SrCa5Se6 (010) (C2/m), slab thickness = 6.3 Å by HISS (remark: doubtful: it includes the strain energy of another functional's geometry) → surface energy 0.96 J m⁻²
TiTaNb2C3 (11-20) (R3m), slab thickness = 6.2 Å by DFT-PBEsol → surface energy 3.57 J m⁻²
MnFe3PtNi3 (110) (P4mm), slab thickness = 9.2 Å by DFT (r2SCAN) → surface energy 2.18 J m⁻²
ZnSiO3 (zinc metasilicate) (R3m), (11-20) facet, slab thickness = 7.8 Å by MACE-MPA-0+D3(BJ) (machine-learned potential) → surface energy 0.14 J m⁻²
V2W (10-10) (P6_3/mmc), slab thickness = 4.2 Å by HSE12 (remark: doubtful: it includes the strain energy of another functional's geometry) → surface energy 3.53 J m⁻²
BaSn2Te3 (P-1), (010) surface, 7.0 Å film by SG4 (remark: doubtful: it includes the strain energy of another functional's geometry) → surface energy 0.46 J m⁻²
MgPd3Au3 (10-11) (P6_3/m), slab thickness = 7.6 Å by hybrid DFT (HSE06) (remark: doubtful: it includes the strain energy of another functional's geometry) → surface energy 1.35 J m⁻²
IrSi (iridium monosilicide) (P2_1/c), (010) facet, slab thickness = 11.4 Å by BEEF-vdW (remark: doubtful: it includes the strain energy of another functional's geometry) → surface energy 2.08 J m⁻²
KTlCl4 (001) (I4_1/a), slab thickness = 11.3 Å by TPSS (remark: doubtful: it includes the strain energy of another functional's geometry) → surface energy 0.03 J m⁻²
ScAuIn (10-10) (P6_3/mmc), slab thickness = 16.5 Å by PET-MAD-S 1.6 (machine-learned potential) → surface energy 1.35 J m⁻²
Mg3MoN3 (001) (Cmcm), slab thickness = 11.1 Å by DFT (r2SCAN) → surface energy 1.03 J m⁻²
beta-cristobalite-type germania (110) (I-42d), slab thickness = 7.2 Å by DFT (LDA) (remark: doubtful: it includes the strain energy of another functional's geometry) → surface energy 1.63 J m⁻²